## Sc3GaN4 [C2/m], neutral N vacancy (next to 2 Ga and 4 Sc), 32-atom cell
DFT-HSE06 results
remark: doubtful
calculated maximum gap around the Fermi energy: 0.730 eV

## (110)-oriented wolframite-type scandium niobate surface [#13], 7.3 Å thick film
DFT (LDA) results
remark: doubtful: it includes the strain energy of another functional's geometry
surface energy: 1.64 J/m2